Calculated properties

## Rh4CoSi2 (R-3m), spins up-up-down
r2SCAN meta-GGA results
calculated band gap: 0.00 eV